DFT results

We ran r²SCAN+rVV10 on pseudomorphic platinum on a bare WC (0001) surface terminated by tungsten (3 monolayers) and found that its surface work function is 5.76 eV, its shortest interfacial bond length to substrate W is 2.68 Å, its first-layer Bader charge per atom is -0.43 e, its size of the outermost atomic layer's Hirshfeld spin moment, per atom is 0.35 μ_B and its top-layer d-band center, ε_d − E_F is -2.11 eV.
When a pseudomorphic Pt overlayer on Ir(111) (2 monolayers) is calculated with r²SCAN+rVV10, the surface work function is 5.82 eV, the shortest interfacial bond length to substrate Ir is 2.75 Å, the first-layer Bader charge per atom is -0.01 e, the size of the outermost atomic layer's Hirshfeld spin moment, per atom is 0.00 μ_B and the top-layer d-band center, ε_d − E_F is -2.46 eV.
When a free-standing (0001) slab, 1.11 nm thick, of MoP (molybdenum monophosphide) (space group P6̄m2, hexagonal) (7 atomic layers, both faces Mo-terminated, with 5.5 N atoms/nm² adsorbed in an ordered layer on the top face) is calculated with PBEsol on rescaled r²SCAN geometries (remark: this method missed its lab check on elements' work functions), the WF (avg. of top and bottom faces) is 4.51 eV.
We ran r²SCAN+rVV10 on an inhibitor layer of imidazole (bound by imidazole → C3H3N2* + ½ H2) on bare molybdenum(110) (1.54 nm² cell, 0.7 molecules per nm²) and found that its work function (WF) is 3.94 eV.
When the CH₃CH(CH₃)O adlayer on the Si/Ti-terminated C54-TiSi₂(131) surface (a < b < c) (1.11 nm² cell) is calculated with rev-vdW-DF2 (remark: the surface itself rearranges; at best metastable in rev-vdW-DF2; a forced packing, past saturation; may be far too high, as forms that rebuild the surface were set aside), the Φ(θ = 7.2 nm⁻²) is 2.88 eV and the mean Bader charge per adsorbate at 7.2 per nm² is -0.74 e.
When bare Cu(111) following fluorine adsorption, 18.2 × 10¹⁴ cm⁻² F added (0.66 nm² cell) is calculated with RPBE//r²SCAN+rVV10 (remark: a rebuilt layer, which a real surface needn't reach; r2SCAN+rVV10 missed its lab check on level shifts), the surface work function is 6.38 eV and the work function shift with respect to the unmodified surface is 1.72 eV.
When bare Al(110) following oxygen adsorption, 6.7 × 10¹⁴ cm⁻² O added (0.90 nm² cell) is calculated with rev-vdW-DF2//r²SCAN+rVV10 (remark: a rebuilt layer, which a real surface needn't reach; r2SCAN+rVV10 missed its lab check on level shifts), the surface work function is 4.67 eV and the work function shift with respect to the unmodified surface is 0.41 eV.
We ran RPBE//r²SCAN+rVV10 on initially bare CoSi2(111), ending in a Si-Co-Si trilayer, after adsorbing 16.4 F per nm² (1.10 nm² cell) (remark: a rebuilt layer, which a real surface needn't reach; r2SCAN+rVV10's magnetism here may be an artefact) and found that its surface work function is 6.29 eV and its work function shift with respect to the unmodified surface is 1.24 eV.
When atomic H overlayer on the Si-Ti co-terminated (0001) face of Ti₅Si₃ (1.44 nm² cell) is calculated with rev-vdW-DF2 (remark: the program warned about an electronic state), the Φ(θ = 0.7 nm⁻²) is 4.52 eV, the Φ(θ = 20.8 nm⁻²) is 4.55 eV and the mean Bader charge per adsorbate at 20.8 per nm² is -0.61 e.
When NiAl(110) + 17.3 S/nm² (adsorbed on the bare surface) (0.92 nm² cell) is calculated with r²SCAN+rVV10 (remark: a rebuilt layer, which a real surface needn't reach; r2SCAN+rVV10's magnetism here may be an artefact; this method missed its lab check on level shifts), the surface work function is 5.59 eV and the work function shift with respect to the unmodified surface is 0.72 eV.
We ran PBEsol on rescaled r²SCAN geometries on a free-standing (0001) slab, 0.64 nm thick, of Ru (elemental ruthenium) (space group P6₃/mmc, hexagonal) (3 atomic layers, with 7.9 N atoms/nm² adsorbed in an ordered layer on the top face) (remark: this method missed its lab check on elements' work functions) and found that its WF (avg. of top and bottom faces) is 5.53 eV.
We ran PBEsol on rescaled r²SCAN geometries on a free-standing (111) slab, 1.11 nm thick, of Ir (iridium) (space group Fm3̄m, cubic) (5 atomic layers, with 7.8 N atoms/nm² adsorbed in an ordered layer on the top face) (remark: this method missed its lab check on elements' work functions) and found that its WF (avg. of top and bottom faces) is 5.91 eV.
When the (010) face of orthorhombic NiSi (Pnma, b shortest), initially bare, with fluorine adsorbed at an areal density of 7.1 atoms nm⁻² (1.13 nm² cell) is calculated with r²SCAN+rVV10 (remark: a rebuilt layer, which a real surface needn't reach; the starting surface has a lower form), the surface work function is 6.16 eV and the work function shift with respect to the unmodified surface is 1.38 eV.
When a layer of atomic carbon adsorbed on the silicon-terminated (101̄1) face of hexagonal MoSi₂ (1.07 nm² cell) is calculated with rev-vdW-DF2 (remark: the surface itself rearranges), the Φ(θ = 3.7 nm⁻²) is 4.62 eV, the mean Bader charge per adsorbate at 3.7 per nm² is -2.28 e, the Φ(θ = 5.6 nm⁻²) is 4.95 eV, the mean Bader charge per adsorbate at 5.6 per nm² is -2.28 e, the Φ(θ = 7.5 nm⁻²) is 4.60 eV and the mean Bader charge per adsorbate at 7.5 per nm² is -2.19 e.
When a pseudomorphic W overlayer on Ag(111) (3 monolayers) is calculated with r²SCAN+rVV10, the surface work function is 4.79 eV, the shortest interfacial bond length to substrate Ag is 2.90 Å, the first-layer Bader charge per atom is 0.12 e, the size of the outermost atomic layer's Hirshfeld spin moment, per atom is 0.00 μ_B and the top-layer d-band center, ε_d − E_F is 0.09 eV.
We ran RPBE on rescaled r²SCAN geometries on a free-standing (111) slab, 0.47 nm thick, of Al₃Sc (scandium trialuminide) (space group Pm3̄m, cubic) (2 atomic layers) (remark: this method missed its lab check on elements' work functions) and found that its Φ is 3.94 eV.